| Crystal | Space group | Case | Theory | Result |
|---|---|---|---|---|
| LaMnNP | P4/nmm | spins ferromagnetic | HSE06 | DOS near EF (about ±0.4 eV) 0.113 states/eV per atom; spin polarization near the Fermi level -1.62 %; maximum site-projected spin moment 2.267 Bohr magnetons |
| Sr2AgHgBi2 | P3m1 | +1.5% biaxial strain in the (0001) plane | MS1 | DOS near EF (about ±0.4 eV) 0.276 states/eV per atom |